DFT results

1. gaseous Fe(tmeda)(hfac)2, from the crystal with space group P21/c, 4 formula units per primitive cell: r²SCAN on an unrelaxed geometry taken from a crystal energy of the S = 0 state relative to the S = 2 state 99 kJ/mol, energy of the S = 1 state relative to the S = 2 state 100 kJ/mol